{"compound": "GaMo4Se8", "space_group": "Imm2", "method": "r2SCAN meta-GGA", "calculated minimum direct energy gap [eV]": 0.32}
{"compound": "LiRaCuF₆", "space_group": "P312, No. 149", "method": "HSE06 hybrid DFT", "calculated minimum direct energy gap [eV]": 4.12, "calculated band-gap energy (incl. SOC) [eV]": 4.00}
{"compound": "KAgThS₃", "space_group": "Cmcm, No. 63", "method": "HSE06 hybrid DFT", "calculated minimum direct energy gap [eV]": 3.40, "calculated band-gap energy (incl. SOC) [eV]": 3.33, "calculated minimum direct band gap with spin-orbit coupling [eV]": 3.39}
{"compound": "Ni₃(PO₄)(P₂O₇)", "space_group": "P2₁/c, No. 14", "method": "HSE06 hybrid DFT", "calculated minimum direct energy gap [eV]": 1.02}